Mo(110) (clean surface), C atom (bonded to 2 O, and to 2 Mo of the surface) of intact adsorbed CO2, coverage 0.89 per nm²
functional: r2SCAN ΔSCF on r2SCAN+rVV10 geometries
remark: not checked against measurements; at best metastable, as a reacted form is lower
core-level C 1s binding-energy shift (relative to C bonded to 2 O in gaseous CO2, after adding the adsorbate-free surface's work function): -7.44 eV
initial-state part of the C 1s shift (relative to C bonded to 2 O in gaseous CO2, after adding the adsorbate-free surface's work function): -1.59 eV
final-state (screening) part of the C 1s shift (relative to C bonded to 2 O in gaseous CO2, after adding the adsorbate-free surface's work function): -5.85 eV

amorphous mixed oxide of indium, gallium and zinc in the atomic proportions 3:1:2, O atom (of a hydroxyl; neighbours In at 2.27 Å (which has 6 O), In at 2.30 Å (5 O), In at 2.32 Å (6 O); H at 0.977 Å; 0.98 Å from the defect) at interstitial H (charge -1; as a hydroxyl; nearest metals In at 2.3 Å, In at 2.4 Å, In at 2.4 Å, In at 2.8 Å and In at 2.9 Å)
functional: LAK ΔSCF on r2SCAN geometries
remark: a learned potential made the glass; it may ionize in a larger cell; metals trap two of the electrons, and in HSE06 such forms are almost never as stable as charge +1; without the cell's charged background, about 0.2 eV higher per unit of positive charge
core-level O 1s binding-energy shift (relative to its element's mean in the defect-free film): 1.54 eV

amorphous ternary oxide containing indium and zinc in a mole ratio of 5 to 1, O atom (of a hydroxyl; neighbours Zn at 2.06 Å (which has 4 O), In at 2.23 Å (6 O), In at 2.28 Å (5 O); H at 0.982 Å; 0.98 Å from the defect) at interstitial H (charge +1; as a hydroxyl; nearest metals In at 2.4 Å, Zn at 2.5 Å, In at 2.6 Å, Zn at 2.9 Å and In at 3.2 Å)
functional: HSE06 on r2SCAN geometries
remark: such values missed their lab check; a learned potential made the glass
quadrupole coupling C_Q of ¹⁷O: -4.88 MHz
field-gradient asymmetry η: 0.87

the gas-phase reaction Te(iPr)Cl → TeCl + iPr
functional: PBE0-D3(BJ)
Te-C distance to the leaving ligand in the reactant: 2.159 Å
total Wiberg-Mayer bond order to the leaving ligand: 0.93
relaxed force constant of the bond that breaks: 186 N/m
Bader charge on the leaving ligand in the reactant: -0.11 e
electronic dissociation energy to unrelaxed fragments: 261 kJ/mol

the aqueous cleavage of the Si-Si bond of SiH2(OH)-SiH3 (a cluster model of silicon) by water, 3 further explicit waters, in pure water, direct path with no adduct
functional: PBE0-D3(BJ)/SMD//B3LYP-D4
remark: this method missed its lab check
Gibbs energy of the reactant complex relative to the separated reactants (25 °C): 8.5 kJ/mol
Gibbs energy of the first transition state relative to the separated reactants (Si-O forms, Si-Si breaks and H transfer, 25 °C): 101.2 kJ/mol
Gibbs energy of the intermediate relative to the separated reactants (with the bond broken and a new group on the center, 25 °C): 76.3 kJ/mol
Gibbs energy of the product complex relative to the separated reactants (25 °C): -75.5 kJ/mol

elementary step N2H4(ad) → NH2NH(ad) + H(ad) on acac-modified Ru(0001) (ligand density 1.9 nm⁻²), 1.59 nm² cell, acac: acetylacetonate
functional: r2SCAN+rVV10//rev-vdW-DF2
remark: the same calculation in rev-vdW-DF2 missed its lab check on clean surfaces' barriers; the barrier may be far too high, as the path may not begin at the reactant's lowest pose; the clean surface's cell may differ in width
energy of the transition state less that on the clean surface, both relative to the gas: 0.06 eV

Cl adsorbed on clean InP(110), coverage 5.4 nm⁻², removal of one surface atom as PCl3(g), 1.47 nm² cell
functional: RPBE//r2SCAN+rVV10
remark: not checked against measurements; a rebuilt layer, which a real surface needn't reach; an upper bound
removal energy (at the easiest site found, with any ligands taken from the surface): 1.71 eV

(Mg, Zr) co-doped layered hexagonal GaN with 16.7% Mg and 16.7% Zr on the cation sites, layers held flat, stress-free, one quasi-random Ga32Mg8Zr8N48 cell
functional: LDA
remark: not checked against measurements
lattice constant a: 3.407 Å
lattice constant c: 4.554 Å

wurtzite gallium nitride, complex of interstitial H and a substitutional Al impurity at the Ga site (H_i–Al_Ga), in its lowest form at each charge
functional: HSE
remark: not checked against measurements
change in formation energy at a hydrostatic volume change of -1.5% (charge -1, Fermi level at the valence band top): 31 meV
change in formation energy at a hydrostatic volume change of +1.5% (charge -1, Fermi level at the valence band top): -32 meV
change in formation energy at -2% biaxial strain in the (001) plane (charge -1, Fermi level at the valence band top): -84 meV
change in formation energy at +2% biaxial strain in the (001) plane (charge -1, Fermi level at the valence band top): -88 meV
change in formation energy at -1% strain under uniaxial stress along [100] in the most favourable orientation (charge -1, Fermi level at the valence band top): -52 meV
change in formation energy at +1% strain under uniaxial stress along [100] in the most favourable orientation (charge -1, Fermi level at the valence band top): -33 meV

amorphous mixed oxide of indium, gallium and zinc in the atomic proportions 5:1:6, O atom (bonded to 1 Ga and 3 Zn; 3.85 Å from the defect) at an O vacancy (charge 0; the missing O was bonded to 1 In, 1 Ga and 2 Zn; nearest metals Ga at 1.7 Å, In at 1.8 Å, Zn at 1.9 Å, Zn at 2.8 Å and Zn at 2.9 Å)
functional: HSE06 on r2SCAN geometries
remark: such values missed their lab check; a learned potential made the glass
quadrupole coupling C_Q of ¹⁷O: 4.39 MHz

clean (110) surface of tungsten in comparison with amorphous SiO2 bearing 4.1 OH per square nanometer, initial uptake of WCl5 after the inhibitor bis(dimethylamino)dimethylsilane (100 Pa; a layer with a one-molecule gap in each cell wherever it stays), precursor at 10 Pa
functional: transition-state theory on r2SCAN+rVV10 (no better than guessing on published processes)
remark: this method missed its lab check on sticking probabilities; first steps on ideal surfaces, not a film's selectivity; one patch of a glass that a learned potential made; the slab has a lower form; this approach missed its lab check on selectivity; uptake on W(110) may be too high
log10 of the uptake rate on W(110) over that on SiO2 (250 °C): 5.6

adsorbed HfCl4 on bare Re(0001), coverage 0.95 per nm², intact
functional: r2SCAN+rVV10
shortest bond from adsorbate Hf to surface Re: 2.69 Å
shortest bond from adsorbate Cl to surface Re: 2.62 Å
largest change in Hf-Cl bond length on adsorption: 0.211 Å

hydroxylated α-cristobalite SiO2(101) (4.9 single silanols/nm²), bis(ethylcyclopentadienyl)ruthenium adsorbed on a full inhibitor layer of (dimethylamino)trimethylsilane (bound by SiMe3(NMe2) + H* → SiC3H9* + C2H7N; 2.5 per nm²), less one molecule per cell,, 1.63 nm² cell, gas at 10 Pa
functional: transition-state theory on r2SCAN+rVV10
remark: not checked against measurements; with estimated vibrations
log10 of the equilibrium fractional coverage by the intact molecule, ignoring reactions (250 °C): -7.0

amorphous SiO2 with one OH group per six Si atoms (Si36O75H6 model), reaction Si-O + NH3 → Si-NH2 + H-O of one molecule with one Si-O bond, at the bond with the lowest transition state found
functional: r2SCAN on r2SCAN+rVV10 geometries
remark: barely checked against measurements; the glass is a bond-switching model; probably about 0.2 eV too low, to judge by coupled cluster on molecules
activation barrier (from the molecule's lowest state beside the bond): 0.78 eV

uncovered AlN (10-10) crystal face, etch step NF3(g) → 3 F (each on 1 Al) + N (on 1 Al and 1 N) (NF3 breaking its N-F bond), 0.93 nm² cell
functional: RPBE//r2SCAN+rVV10
remark: not checked against measurements
adsorption energy before reaction (negative if bound): 0.09 eV
reaction energy (from the separated reactants to the product): -9.90 eV

Si(001)-(2×1):Cl, reaction GeH2(g) + Cl* → GeH2Cl* (insertion in a surface bond) at a surface Si atom, 2.36 nm² cell
functional: RPBE//r2SCAN+rVV10
remark: not checked against measurements
activation barrier (from the adsorbed state): 0.02 eV
transition-state energy (relative to the separated reactants): 0.32 eV
reverse barrier: 1.16 eV
overall barrier (largest rise from any state to a later one): 0.32 eV

rutile TiO2 with 3 Ti replaced by Sn in a supercell of 8 formula units, one quasi-random cell, stress-free, space group C2, the ideal rutile cell's axes a ≤ b, single domain at 0 K and fixed strain
functional: GGA-PBEsol
remark: the same calculation in r2SCAN+rVV10 missed its lab check; functionals give different space groups; the cell is polar, so this may be a frozen ferroelectric's response; undoped rutile TiO2 comes out much too soft
permittivity between fields of ±1 MV/cm (along b): 51.3
polarization induced by 1 MV/cm (along b, in the stiffer sense): 4.38 μC/cm²
energy density stored at 1 MV/cm (along b, in the stiffer sense): 2.19 J/cm³
polarization induced by 1 MV/cm (along b, in the softer sense): 4.52 μC/cm²
energy density stored at 1 MV/cm (along b, in the softer sense): 2.29 J/cm³

Mn substituting for Ti with an associated O vacancy at the (100) 180° domain wall in the tetragonal phase of PbTiO3, with a and b clamped to SrTiO3, charge 0, defect at (0.5, 0.5, 0.5) and (0.5, 0, 0.5) of the non-polar parent's cell, one defect per 65 Å² of wall, wall moving held flat
functional: PBEsol on r2SCAN+rVV10 geometries
remark: not checked against measurements
barrier for the wall to step through the defect (easier direction): 0.112 eV
barrier for the wall to step through the defect (harder direction): 0.113 eV
highest overall climb for the wall to pass the defect (easier direction): 0.733 eV
highest overall climb for the wall to pass the defect (harder direction): 0.734 eV
barrier for the same area of wall without the defect: 0.317 eV

electron-induced dipolar dissociation of gaseous W(NH2)2 into W(NH2)⁺ and NH2⁻
functional: CCSD(T)//ωB97X-D3(BJ)
remark: not checked against measurements; a ground state's spin is unsure
thermochemical threshold energy at 0 K: 10.06 eV

a-Si3N4 with 4.3 NH2/nm² and 4.3 NH/nm², reaction FC6H4NH2 → C6H5FN* + H* (by N-H scission, opening one of the surface's Si-N bonds), 1.16 nm² cell, gas at 10 Pa
functional: transition-state theory on ωB97M-V//r2SCAN+rVV10
remark: r2SCAN+rVV10 missed its lab check on sticking probabilities; a lower path may exist; its edge-sharing tetrahedra may be unusually reactive; one patch of a glass that a learned potential made; the adsorbed and transition states count from slightly different forms of the surface; the product can fall back, so it assumes a further step that takes 1 s; the slab has a lower form
log10 of the net rate per site in s⁻¹, ignoring competing reactions (150 °C): -10.2
log10 of the net rate per site in s⁻¹, ignoring competing reactions (250 °C): -8.6
log10 of the net rate per site in s⁻¹, ignoring competing reactions (350 °C): -8.6
log10 of the net rate per site in s⁻¹, ignoring competing reactions (450 °C): -9.3

gas-phase bond cleavage in TaFCl3⁻ yielding TaCl3 + F⁻
functional: ωB97M-V//ωB97X-D3(BJ)
remark: not checked against measurements; spin-contaminated; a ground state's spin is unsure
dissociation energy at 0 K: 4.45 eV

isolated neutral Se–Re atom pair, lowest electronic state found, relative to the separate atoms
functional: scalar-relativistic LDA
remark: not checked against measurements
interaction energy (0.8 Å apart): 511.7 eV
interaction energy (0.9 Å apart): 313.0 eV

porous organosilicate glass (SiCOH) with a CH3:Si ratio of 2:3 (Si27C18O45H54 model), reaction Si-CH3 + H2 → Si-H + CH4 of one molecule with one Si-CH3 bond, at one 1.83 Å bond picked for a low product, with the attacked Si bonded to 3 O and 1 C, and the leaving C to 3 H and 1 Si at angles of 110°, 110° and 111° to the bond, at the transition state
functional: r2SCAN+rVV10
remark: the glass is a bond-switching model; other bonds change too
imaginary wavenumber with the rest of the glass held still: 1254 cm-1
distance from the attacked Si to the leaving C: 2.13 Å
distance from the attacked Si to the molecule's attacking H: 1.66 Å
distance from the molecule's attacking H to the transferred H: 1.13 Å
distance from the leaving C to the transferred H: 1.37 Å

Mg-Mo co-doped m-ZrO2 (P21/c), 3.12 cat% Mg and 3.12 cat% Mo, stress-free, one quasi-random Zr30MgMoO64 cell
functional: HSE
mean static permittivity (at fixed strain): 20.0
lowest principal static permittivity (at fixed strain): 16.4
middle principal static permittivity (at fixed strain): 20.8
highest principal static permittivity (at fixed strain): 22.8

low-density a-InGaZnO4 (ρ = 4.75 g/cm³), Ga atom (neighbours O at 1.79, 1.88 and 1.99 Å; H at 1.56 Å; nearest metal Ga at 3.02 Å; 1.56 Å from the defect) at interstitial H (charge -1; as H on metal; nearest metals Ga at 1.6 Å, Ga at 3.3 Å, Zn at 3.5 Å, Zn at 3.5 Å and Ga at 3.6 Å)
functional: r²SCAN
remark: not checked against measurements; a learned potential made the glass; usually not the lowest form at this charge; includes a lasting rearrangement of the glass; without the cell's charged background, about 0.2 eV higher per unit of positive charge; with the core hole its sign may differ
initial-state Ga 1s binding-energy shift (relative to its element's mean in the defect-free film): -0.78 eV
initial-state Ga 1s binding-energy shift (relative to the same atom without the defect): -0.45 eV

diamond (carbon), substitutional P (P_C)
functional: r²SCAN
remark: this charge state isn't settled
distance from the P atom to its nearest neighbour, C (charge 0): 1.67 Å
displacement of the P atom from the lattice site (charge 0): 0.01 Å

CH3N(CH)CHCN(CH3)CH3 adsorbed on Co(0001)
functional: rev-vdW-DF2
net Bader charge on the adsorbate: -0.84 e
work function change on adsorption (one adsorbate per 0.85 nm²): -1.73 eV
highest harmonic wavenumber of the adsorbate: 3033 cm-1

gaseous FeCpEt(CO)⁻, doublet, rearranged, anion of: carbonyl(cyclopentadienyl)(ethyl)iron
functional: ωB97M-V//ωB97X-D3(BJ)
electronic energy of the quartet relative to the doublet: 0.40 eV

OH adsorbed on N/Ti-terminated TiN(100), 1.07 nm² cell
functional: rev-vdW-DF2
remark: not checked against measurements
mean formation energy per adsorbate (12.1 per nm², against H2O(g) and H2(g)): -0.86 eV

splitting of the BN adsorbate into boron and nitrogen adatoms on the silicon-terminated (011) face of IrSi (unit-cell edges b < a < c)
functional: harmonic transition-state theory on RPBE//rev-vdW-DF2
log10 of the forward rate constant in s⁻¹ (200 °C): -15.3
log10 of the forward rate constant in s⁻¹ (300 °C): -10.3
log10 of the forward rate constant in s⁻¹ (400 °C): -6.9
log10 of the backward rate constant in s⁻¹ (300 °C, per site at unit coverages): 8.6

freestanding (011)-oriented ZrO2 thin film 4 cation layers thick, cut from the ferroelectric orthorhombic Pca2_1 phase, polar axis c, with 1 × (OH⁻ added on the positive face and H⁺ added on the negative face) per 38 Å² cell
functional: r2SCAN+rVV10
remark: not checked against measurements
mean cation Bader charge in cation layer 1 (counted from the polarization's positive face): 2.63 e
mean cation Bader charge in cation layer 2 (counted from the polarization's positive face): 2.65 e
mean cation Bader charge in cation layer 3 (counted from the polarization's positive face): 2.68 e
mean cation Bader charge in cation layer 4 (counted from the polarization's positive face): 2.61 e

loss of one Br atom from adsorbed AlH3Br to the surface, forming AlH3* and Br*, on Al-terminated Al3Ta(110)
functional: RPBE//rev-vdW-DF2
remark: this method puts whole depositions too far uphill
reaction energy (each species adsorbed separately): -0.13 eV